Crystal & Symmetry & System & Theory & Remark & Result \\
\hline
In3AlN2Sb2 & Pmm2 & - & PBEsol & doubtful: the k-mesh, or the interpolation on it, may be too coarse & DOS within ~0.2 eV of E$_F$ 0.340 states/eV per atom \\
rock-salt indium monoselenide & Fm$\bar{3}$m & - & PBEsol+SOC & - & DOS within ~0.2 eV of E$_F$ 0.520 states/eV per atom; average v$_F$ 8.117 10⁵ m/s \\
InBAsSb & Pmm2 & - & PBEsol+D3 & - & DOS within ~0.2 eV of E$_F$ 0.477 states/eV per atom; average v$_F$ 6.344 10⁵ m/s \\
BaSrPtO$_4$ & I4mm & - & PBEsol & doubtful & DOS within ~0.2 eV of E$_F$ 0.193 states/eV per atom \\
Tl$_2$SbBi & P4/mmm & on the lattice of In2SbBi & LDA & doubtful & DOS within ~0.2 eV of E$_F$ 0.485 states/eV per atom; average v$_F$ 5.551 10⁵ m/s \\
Th$_2$AsPTe$_2$ & P$\bar{4}$m2 & - & PBEsol & - & DOS within ~0.2 eV of E$_F$ 0.271 states/eV per atom \\
NiAs-type molybdenum mononitride & P6$_3$/mmc & - & vdW-DF-cx & - & DOS within ~0.2 eV of E$_F$ 0.478 states/eV per atom; average v$_F$ 6.831 10⁵ m/s \\
PtNi3Zn4 & R3 & on the lattice of PtNi3Al4 & WC & - & DOS within ~0.2 eV of E$_F$ 0.526 states/eV per atom \\